vanadium hydride (VH2) in I4/mmm, (1 0 1) facet / DFT-r2SCAN / work function 4.30 eV
HoPdGa intermetallic in Pnma, (1 0 1) facet / DFT-r2SCAN / work function 3.32 eV
FeNiAs6 in Pn-3, (301) surface, no spin / DFT-r2SCAN / work function 4.83 eV
vanadium molybdenum carbide (V4MoC4) in I4/m, (1 3 0) facet / DFT-r2SCAN / work function 4.16 eV
delta-NiIn in Pm-3m, (211) surface, no spin / DFT-r2SCAN / work function 4.48 eV
Sc5As2Te4 in P2/m, (1 1 -1) facet / DFT-r2SCAN / work function 4.42 eV
Ta5GaSn2 intermetallic in I4/mcm, (2 1 1) facet / DFT-r2SCAN / work function 4.05 eV
cubic ReO3, (2 1 1) facet / DFT-r2SCAN / work function 5.84 eV; vs expt.: ReO3 (Pm-3m): work function 6.75 eV (polycrystalline thin film)
HfTa8MoGa2 in Cccm, (031) surface / DFT-r2SCAN / work function 3.96 eV
actinium lead germanide (Ac5Pb3Ge) in P63/mcm, (10-11) facet / DFT-r2SCAN / work function 2.98 eV
TiWRe2 in R-3m, (12-38) surface / DFT-PBEsol / work function 4.24 eV
Mo2CH in P-3m1, (01-11) facet / DFT-r2SCAN / work function 4.24 eV
terbium scandium selenide (TbScSe2) in C2/m, (2 0 1) facet / DFT-r2SCAN / work function 3.16 eV
magnesium iridium silicide (Mg2Ir3Si) in P63/mmc, (10-12) facet / DFT-r2SCAN / work function 4.17 eV
Zr6ReOs2 in I4/mcm, (112) surface / DFT-r2SCAN / work function 3.77 eV
FeNiB2 in P21/m, (101) surface / DFT-r2SCAN / work function 4.66 eV
TiMo2 intermetallic in P-3m1, (12-31) facet / DFT-r2SCAN / work function 3.84 eV
lithium tungsten nitride (LiWN2) in P63/mmc, (10-15) facet / DFT-r2SCAN / work function 4.29 eV
ScMgAl2 intermetallic in P42/mmc, (1 1 3) facet / r²SCAN+rVV10 / work function 3.89 eV
YZrB4 in P6/mmm, (10-13) surface / DFT-r2SCAN / work function 3.06 eV
half-Heusler SnCuMg, (1 1 0) facet / DFT-r2SCAN / work function 4.29 eV
SmBi8 intermetallic in P-3m1, (10-16) facet / r²SCAN+rVV10 / work function 4.23 eV
sodium thorium sulfide (NaThS2) in R-3m, (0001) facet / r²SCAN+rVV10 / work function 1.49 eV
MgHf2N3 in C2/m, (10-1) surface / DFT-r2SCAN / work function 1.97 eV
NiSn2 intermetallic in Fm-3m, (2 1 1) facet, spin-unpolarized / DFT-r2SCAN / work function 4.47 eV
scandium magnesium aluminum boride (ScMg3Al4B16) in P6/mmm, (10-12) facet / DFT-r2SCAN / work function 4.23 eV
scandium hafnium nitride (ScHf2N3) in P-3m1, (10-13) facet / DFT-r2SCAN / work function 2.68 eV
Sc2AlSi2 in P4/mbm, (210) surface / DFT-PBEsol / work function 4.35 eV
scandium titanium nitride (Sc12Ti5N18) in P-1, (0 3 -1) facet / DFT-r2SCAN / work function 2.89 eV
Rh2Ga9 intermetallic in I4/m, (0 0 1) facet / DFT-r2SCAN / work function 4.41 eV
MnNi4Ga3 intermetallic in R-3m, (11-20) facet / DFT-r2SCAN / work function 4.77 eV
Hf2Ni2Sn intermetallic in P42/mnm, (1 0 0) facet, spin-unpolarized / DFT-r2SCAN / work function 3.83 eV